r2SCAN+U+rVV10 run on K2VI5 in C2 finished: E_form = -1.05 eV per atom
r²SCAN run on At1 Au5 Cs8 in I-4, #82 finished: E_form = -0.47 eV per atom
r²SCAN run on In1 La2 Sc1 in P2_1/m, #11 finished: E_form = -0.31 eV per atom
r2SCAN+rVV10 run on Hf(H2PO4)(PO4)·2H2O in P2_1, #4 finished: E_form = -2.03 eV per atom
r2SCAN+rVV10 run on Br4 Rb2 Sr1 in Pbam, #55 finished: E_form = -2.18 eV per atom
r²SCAN run on Fe1 Pt6 Zr1 in P4/mmm, #123 finished: E_form = -0.71 eV per atom
r²SCAN run on Au3 Ca4 Si1 in Pmm2, #25 finished: E_form = -0.73 eV per atom
r²SCAN run on Hg4 K3 Na4 in Immm, #71 finished: E_form = -0.18 eV per atom
r²SCAN run on Au1 Pd1 Zn5 in P4/mmm, #123 finished: E_form = -0.23 eV per atom
r²SCAN run on Ti27CuP16 in Cm finished: E_form = -1.20 eV per atom
r²SCAN run on Au1 La1 Zn3 in Cmcm, #63 finished: E_form = -0.51 eV per atom
r²SCAN run on RuRh4Pt5 in P4/mmm finished: E_form = -0.01 eV per atom
r²SCAN run on B4 Ho1 Rh4 in P4_2/nmc, #137 finished: E_form = -0.65 eV per atom
r²SCAN run on Au2 Cu1 Zn1 in I4/mmm, #139 finished: E_form = -0.15 eV per atom
r²SCAN run on Cu1 F6 K1 Rh1 in Imma, #74 finished: E_form = -2.11 eV per atom
r2SCAN+U run on Na3Ni3AsO8 in P-1 finished: E_form = -1.48 eV per atom